Compound; Space group; Case; Functional; Computed lowest direct band-gap energy E_dir [eV]; lab value
LiAlTe2; P-3m1; -; DFT-LDA; 1.331; -
3R-tungsten(IV) sulfide; -; +4.5% biaxial strain parallel to (0001); LDA (VWN); 1.317; unstrained WS2 (3R, R3m): smallest direct gap 2.06 eV (77 K, A exciton transition energy, exciton binding not added)
thallium(I) orthovanadate (Tl3VO4); Imm2, no. 44; uniaxial [100] strain of +1.5%; r²SCAN+SOC; 2.755; -
Sr2SbH; P4/nmm; -; HSE; 1.749; -
Ca3Al2Te6; R3, no. 146; -3% biaxial strain parallel to (0001); GGA-PBEsol; 1.346; -
RbNa2BN2; I4/mmm; on the lattice of KNa2BN2; PBEsol+D3(BJ); 2.920; -
In3Ga3Al2N8; R3m, no. 160; -; HSE; 1.439; -
Mg2PbS3; P-3m1, no. 164; +2% biaxial strain parallel to (0001); HSE; 2.362; -
ordered Sc0.5Al0.5N; R3m, no. 160; under 3 GPa; HSE; 4.397; -
tellurium disulfide (TeS2); C2, no. 5; under 3 GPa; rev-vdW-DF2; 0.721; -
CsYHgBr6; P312, no. 149; under 1 GPa; evGW0@r²SCAN; 4.365; -
LiIrS2; P-3m1; -; GW (G0W0 from HSE06); 2.483; -
Pb5S2Se2Te; R3m, no. 160; -; r²SCAN; 0.733; -
YIn2AlN4; Cmmm, no. 65; -; GGA-PBEsol; 0.478; -
calcium metastannate (CaSnO3); Cmcm, no. 63; -; HSE; 4.270; -
spinel CdIn2O4; Fd-3m; +2% biaxial strain in the (110) plane, other dimensions held; HSE; 2.399; -
foordite tin niobate; -; uniaxial [100] strain of -3.6%, laterally clamped; MS-PBEl; 1.784; -
Hf2NbV5S12; P1; +2.4% biaxial strain in the (001) plane; DD-r²SCANH+SOC; 1.223; -
R-niobia; -; -; HISS; 5.325; Nb2O5 (orthorhombic, Pbam): band gap 3.5 eV
Ga2AlAs3; I-4m2; -; HSE; 1.774; -
SrAg2O2; I41/amd, no. 141; -; HSE; 2.725; -
Pb5S3Se2; R-3m; -; HSE; 0.797; -
Cs2KAt3; P-3m1, no. 164; cell parameters taken from Rb2KAt3; TM; 3.255; -
Ca2CdO3; P-3m1, no. 164; -; r²SCAN; 3.287; -
KS; Immm; -; GGA-PBEsol; 1.789; -
Mg2Zn3S5; Imm2; -; HSE; 3.700; -
BeCdGe2As4; I-4, no. 82; uniaxial [001] strain of -2%; GLLB-SC; 0.890; -
CaMg5Se6; C2/m; +1% biaxial strain in the (100) plane, other dimensions held; PBE0; 3.871; -
Sc2GaN3; C2/c; -; HSE; 2.581; -
Lu2BiPO8; C2; -; HSE; 3.200; -
Fr2Ga2Bi2O; C2/m, no. 12; -; HSE; 0.612; -
CsRbHOCl; P1, no. 1; -0.75% biaxial strain parallel to (001); evGW0@r²SCAN; 6.108; -